DFT results

Y6InSnC2 (space group Fm-3m) | DFT-PBEsol | VRH Poisson's ratio 0.186 | aggregate compressional wave velocity VP 5.572 km s⁻¹ | polycrystalline shear wave velocity 3.461 km s⁻¹ | Debye characteristic temperature from elastic data 400.6 K
V6RhSi (space group Pm-3) | DFT-PBEsol | VRH Poisson's ratio 0.295 | aggregate compressional wave velocity VP 7.166 km s⁻¹ | polycrystalline shear wave velocity 3.865 km s⁻¹ | Debye characteristic temperature from elastic data 548.4 K
KRbTe (space group F-43m) | DFT-PBEsol | VRH Poisson's ratio 0.302 | aggregate compressional wave velocity VP 2.696 km s⁻¹ | polycrystalline shear wave velocity 1.435 km s⁻¹ | Debye characteristic temperature from elastic data 132.1 K
defect zincblende Si3P4 | vdW-DF | VRH Poisson's ratio 0.177 | aggregate compressional wave velocity VP 7.367 km s⁻¹ | polycrystalline shear wave velocity 4.614 km s⁻¹ | Debye characteristic temperature from elastic data 557.6 K